o-HfO2 (#29), C-for-O substitution adjacent to the H interstitial (C_O–H_i), charge +1, at a 3-fold site of O, C1 symmetry, local vibrational mode: the 3rd highest of 4, a bend or wag of H across its bond to C
functional: RPBE at r2SCAN's lattice
harmonic vibrational frequency: 873 cm^-1

zinc-blende InP, N-for-P substitution adjacent to an O-for-P substitution (NP–OP), charge +1, Cs symmetry, atom: the defect's O, with 3 In as neighbours
functional: r²SCAN
remark: the structure may be metastable in r2SCAN
highest single-atom vibrational wavenumber with all other atoms frozen: 381 cm^-1
second-highest vibrational wavenumber from the single-atom partial Hessian (all other atoms frozen): 380 cm^-1
Einstein-oscillator wavenumber ν̃_E for one atom vibrating along its axis of smallest force constant in an otherwise rigid lattice: 216 cm^-1

dissociation of adsorbed Si2H6 into adsorbed SiH3SiH2 and H on the F-covered, Si-terminated Mo3Si(110) surface (17.7 F nm⁻²), slab area 1.35 × 10⁻¹⁴ cm² per cell
functional: harmonic transition-state theory on rev-vdW-DF2
remark: this method missed its lab check on clean surfaces' barriers; the surface itself rearranges; the layer rearranges into a higher form than its reference, and a lower one may exist; an adsorbed state may be short-lived
log10 of the reverse rate constant in s⁻¹ at 300 °C, per site at unit coverages: 5.5

H2(ads) → 2 H(ads) on the Rh(111) surface with a preadsorbed Me-amd coverage of 2.5 nm⁻², 1.57 nm² cell, Me-amd: N,N'-dimethylacetamidinate
functional: rev-vdW-DF2
d_TS(H–H) of the breaking bond: 1.12 Å
magnitude of the imaginary frequency at the transition state in the rigid-slab approximation: 633 cm^-1
net Bader charge of the adsorbate at the transition state: -0.03 e

Ir (#225), (111) cleavage with Fe replacing Ir atoms at the fracture plane, 3.91 Fe atoms/nm² (1 per 4 primitive surface cells), charge-neutral supercell, cleaved between atomic layers 2.22 Å apart
functional: r²SCAN
normal traction T_n at rigid opening δ = 0.25 Å: 35.8 GPa
normal traction T_n at rigid opening δ = 0.45 Å: 41.7 GPa
normal traction T_n at rigid opening δ = 0.65 Å: 38.8 GPa
normal traction T_n at rigid opening δ = 0.9 Å: 31.0 GPa
normal traction T_n at rigid opening δ = 1.4 Å: 16.0 GPa
normal traction T_n at rigid opening δ = 2.2 Å: 4.57 GPa

HfO2 in the polar orthorhombic Pca2₁ phase with Y on 6.25% of the cation sublattice, layered by filling adjacent cation planes ⊥ b in turn, and charge-compensating vacancies on 1.56% of O sites, Hf30Y2O63 supercell, cell shape and volume relaxed to zero stress
functional: HSE06
remark: not checked against measurements
mean optical dielectric constant: 4.36

P_Ta in a-Cu50Ta50, site-averaged
functional: RPBE on r2SCAN geometries
remark: not checked against measurements; a learned potential made the glass; only 1 site gave a value; sites were chosen for an easy hop of the host's atom
activation barrier for a jump into an adjacent vacant Ta site: 1.11 eV

W (#229), randomly distributed Sb_W substitutional defects, N_defects/N_sites = 3.0/100
functional: GGA-PBEsol
density: 19.3 g/cc
ΔV/V_0 vs. the defect-free crystal with equal site count (uncertainty ≥ 0.5 percentage points): 0.8 %

Bi_Ru in a-Ru70Ta30, site-averaged
functional: r²SCAN
remark: not checked against measurements; a learned potential made the glass
E_sub (vs. bulk Bi and bulk Ru): 2.03 eV

β-Si3N4(0001) terminated with 6.0 NH2 and 6.0 NH groups per nm², reaction N-H* + InCl3 → N-InCl2* + HCl (first ligand exchange), simulation box cross-sectional area: 1.50 nm2
functional: HSE06-D3(BJ)//r2SCAN+rVV10
theoretical E_gap (thin slab, incl. surface states, before reaction): 4.14 eV
vacuum-referenced highest occupied level of the unreacted slab: -4.86 eV
E_LUMO − E_vac of the slab before reaction: -0.72 eV
theoretical electronic gap of the thin slab model with its surface states following the reaction and release of any volatile product: 4.39 eV
vacuum-referenced highest occupied level of the reacted slab once any volatile product has desorbed: -6.19 eV
slab ε_LUMO referenced to the vacuum level (after the step, any evolved gas removed): -1.81 eV

a shorted capacitor of wurtzite Al0.86Sc0.14N (0001) between N-ended NbN(111) electrodes, 8 cation planes thick, ordered alloy with zigzag chains of the rarer cation, rock-salt NbN strained to fit the film, single domain, planes counted from the interface that the polarization points away from
functional: r2SCAN+rVV10
remark: not checked against measurements; an electrode reconstructed; an interface reacted
out-of-plane polar cation–anion displacement in cation layer 7: 0.54 Å
out-of-plane polar cation–anion displacement in cation layer 8: 0.58 Å

otherwise clean GaN(10-10), reaction H* + H* → H2(g) (recombinative desorption) at two top atoms that face each other across a trough (Ga-H and N-H), 1.32 nm² cell
functional: transition-state theory on ωB97M-V//r2SCAN+rVV10
remark: r2SCAN+rVV10 missed its lab check on barriers
lg(k/s⁻¹) at 700 °C: 5.2
lg(k/s⁻¹) at 900 °C: 6.5
lg(k/s⁻¹) at 1100 °C: 7.5

amorphous Ta2O5 with 4.7 OH per nm², surface O atom (bonded to H and Ta, and to Al of the adsorbate; 2.2 Å below the adsorbate-free surface's top heavy atom) beside the adsorbed product of the step O-AlEt2* + H2O → O-AlEt(OH)* + C2H6 (earlier: AlEt3 monomer binds at O-H and loses Et as C2H6), coverage 0.79 per nm²
functional: r2SCAN on r2SCAN+rVV10 geometries
remark: one small patch, and a learned potential made the glass; the surface is metastable, as it has a lower form; the product may have lower forms
ground-state Bader charge of O: -1.42 e
q_Bader(O) with the core hole (hole charge included): -1.01 e

hydroxylated α-Al2O3(1-102), with 4.1 terminal OH and 4.1 bridging OH per nm², band of the bend of OH bonded to three Al (mixed with the Al-O stretch of O bonded to three Al and Hf; the 4th highest in wavenumber of 4 such; one mode per cell) at the reacting site after the step O-H* + HfCl4 → O-HfCl3* + HCl, 1.2 nm² cell
functional: GGA-PBEsol
remark: such values missed their lab check in r2SCAN+rVV10; the product may have lower forms; less sure, as it couples to atoms that were held
harmonic frequency: 605 cm^-1

splitting of the silicon model compound Si(SiH3)F2-SiH3 at the Si-Si bond by the OH⁻ anion in water, 4 additional explicit water molecules, 1 M etchant, associative mechanism
functional: ωB97M-V/SMD//B3LYP-D4
remark: this method missed its lab check
maximum Gibbs energy rise from the reactants or any minimum to a later transition state at 25 °C: 42.3 kJ mol⁻¹
base-10 logarithm of the per-bond Eyring rate in s⁻¹ at 25 °C and an etchant concentration of 1 mol L⁻¹: 5.4

indium gallium zinc oxide InGaZnO4 (#10), Hf-for-In substitution adjacent to a Ga-site vacancy (HfIn–VGa), with an ordered cation distribution, In sublattice site surrounded by 6 O at 2.19 Å on average, net spin moment 2 μB when the charge is 0 and 1 μB when it is -1
functional: DD-r2SCAN
remark: one charge is never the lowest (negative U)
ε(−/0) − E_v: 1.76 eV
E_c − ε(−/0): 2.32 eV